Computed values

formula & space group & functional & result \\
\hline
TiVF6 & Fm-3m & r²SCAN+U & computed smallest direct band-gap energy E$_g$,dir 0.81 eV \\
BeBCN$_3$ & P2$_1$, no. 4 & AFQMC on cohesion (with the RPA's size correction) & atomisation energy per atom calculated with AFQMC 6.06 eV/atom; correlation fraction of the cohesive energy (E$_{coh}$^corr/E$_{coh}$) 33 % \\
ScMgHg2 & Fm-3m & DFT-r2SCAN & magnetization M 0.00 μ_B/atom \\
Pd$_2$TlSb & P$\bar{6}$m2, no. 187 & DFT-r2SCAN & magnetization M 0.00 μ_B/atom \\
MgAlO(PO4) & C2/m & DFT-r2SCAN & K$_0$ 99 GPa \\
GaAlTe$_2$ & Cm, no. 8 & DFT-HSE06 & computed smallest direct band-gap energy E$_g$,dir 1.80 eV \\
SrGaOsO$_5$ & C2/c, no. 15 & DFT-r2SCAN & spin polarisation of the current along its most favourable direction 0.0 %; largest altermagnetic splitting between spin-up and spin-down bands 0.00 eV; average altermagnetic spin splitting 0.000 eV; stabilization energy of the best altermagnetic state over the best non-altermagnetic state -19.5 meV per magnetic atom \\
CsUS$_3$ & R$\bar{3}$, no. 148 & r²SCAN+rVV10 & K$_0$ 32 GPa \\
orthorhombic CaHfO$_3$ & Pnma, no. 62 & r²SCAN+rVV10 & mass density 7.03 g/cm^3; ΔE vs. competing phases -38 meV/atom; cohesive energy (E$_{coh}$) 7.20 eV/atom \\
Li$_2$BaW$_2$O$_8$ & P$\bar{3}$, no. 147 & an optimally tuned hybrid with spin-orbit coupling & computed band-gap energy 8.43 eV \\
perovskite SrCrO$_3$ & - & DFT-PBEsol & magnetization M 0.00 μ_B/atom \\
Pd$_9$Te$_8$ & Fm$\bar{3}$m, no. 225 & DFT-PBE & formation energy per atom -0.27 eV/atom \\